Calculated properties

| compound | case | method | Si-As distance (bond to the leaving group) [Å] | magnitude of the imaginary frequency [cm-1] | Si-O distance (forming bond) [Å] | angle between the forming bond and the bond to the leaving group [degrees] |
|---|---|---|---|---|---|---|
| first transition state in the aqueous oxidation of the Si-As bond of SiH2(OH)-AsH2 (a cluster model of arsenic-doped silicon) by peracetic acid with HF | 3 further explicit waters, etchant at 1 mol/L, its parts already together, multistep oxidation; at this point: Si-O forms and H transfer | B3LYP-D4/C-PCM | 2.435 | 161 | 2.167 | 174 |